- tetragonal ordered Mg0.5Zn0.5Se [P-4m2], zirconium replacing magnesium (Zr(Mg)), ordered phase of the alloy: DD-RSH-CAM nearest-neighbor Zr-Se distance (charge state +2) 2.54 Å, Zr off-site displacement, q = +2 0.01 Å, nearest-neighbor Zr-Se distance (charge state 0) 2.66 Å, Zr off-site displacement, q = 0 0.02 Å